Computed values

YTiGa [P4/nmm]; WC; N(E) within ~0.2 eV of EF 1.236 states/eV per atom
antiperovskite Ni3InN, in the unit cell of Ni3CdN; DFT (PBE); N(E) within ~0.2 eV of EF 0.345 states/eV per atom; highest spin magnetic moment among all atomic sites 0.000 μB
B2 AuMg; AM05; N(E) within ~0.2 eV of EF 0.272 states/eV per atom; mean Fermi speed 13.30 10⁵ m/s
AuCu3-type ScIn3; vdW-DF-C09; N(E) within ~0.2 eV of EF 0.484 states/eV per atom; mean Fermi speed 6.063 10⁵ m/s
beta-Sn [I41/amd], at 1.5 GPa; LDA+SOC; N(E) within ~0.2 eV of EF 0.452 states/eV per atom; mean Fermi speed 12.69 10⁵ m/s
rocksalt scandium arsenide, at 8 GPa; DFT (PBE); N(E) within ~0.2 eV of EF 0.136 states/eV per atom; ħω_p (directional average) 3.256 eV; ⟨ρλ⟩ (orientational average) 35.56 10⁻¹⁶ Ω m²
NiRu [P4/mmm]; DFT (PBEsol); N(E) within ~0.2 eV of EF 1.298 states/eV per atom; mean Fermi speed 3.922 10⁵ m/s; G_VRH 133.1 GPa; Hill Young's modulus EH 346.1 GPa; elastic stiffness c11 443.1 GPa; elastic stiffness c12 214.5 GPa
TiAlN2 [#123]; DFT (PBEsol); N(E) within ~0.2 eV of EF 0.257 states/eV per atom; mean Fermi speed 6.617 10⁵ m/s; G_VRH 194.6 GPa; Hill Young's modulus EH 472.0 GPa; elastic stiffness c11 572.7 GPa; elastic stiffness c12 120.2 GPa [measured: Ti0.5Al0.5N (alloy): Young's modulus 450 GPa (film, approximate, sputtered coating, residual stress -1.5 GPa)]